DFT results

We ran PBE on Rh5Ni3 (Cmm2, no. 35) and found that its N(E) within ~0.2 eV of E_F is 1.730 states/eV per atom, its near-E_F spin polarization is -1.73 % and its largest local magnetic moment (spin contribution) is 0.431 μB.
When ScAlPAs (Pmn21, no. 31) is calculated with PBEsol (remark: doubtful), the VRH shear modulus G is 17.80 GPa, the Hill Young's modulus E_H is 49.02 GPa, the VRH Poisson's ratio is 0.377, the polycrystalline longitudinal elastic wave velocity v_l is 5.209 km s⁻¹, the v_t (polycrystal) is 2.313 km s⁻¹ and the Debye temperature (elastic) is 276.5 K.
We ran r2SCAN on Ta2NbPO10 (Pm, no. 6) and found that its effective mass of electrons is 0.86 m_0.
We ran RPBE on WZrSeTe3 (P3m1, no. 156) (ε_[1-100] = -2.25%, uniaxial) and found that its N(E) within ~0.2 eV of E_F is 0.339 states/eV per atom.
When HgMn2O4 (C2/c, no. 15) is calculated with PBE, the effective mass of electrons is 0.45 m_0.
We ran PBE on Hf8O13 (R-3, no. 148) (biaxial ε_∥ = +0.8%, (10-10) plane) and found that its strain-induced change in total energy is 1.137 meV/atom and its avg. in-plane stress (+ = tension) is 1.776 GPa.
When Co2NCl (P-4m2, no. 115) is calculated with PET-OMat-S (machine-learned potential), the VRH shear modulus G is 24.39 GPa, the Hill Young's modulus E_H is 67.05 GPa, the VRH Poisson's ratio is 0.375, the polycrystalline longitudinal elastic wave velocity v_l is 4.783 km s⁻¹, the v_t (polycrystal) is 2.141 km s⁻¹ and the Debye temperature (elastic) is 305.4 K.
When RuCo3Si4 (R3, no. 146) (+2% biaxial strain parallel to (0001), zero out-of-plane strain) is calculated with PBE, the N(E) within ~0.2 eV of E_F is 0.591 states/eV per atom, the near-E_F spin polarization is -55.06 %, the largest local magnetic moment (spin contribution) is 0.305 μB, the strain-induced change in total energy is 12.92 meV/atom and the avg. in-plane stress (+ = tension) is 8.610 GPa.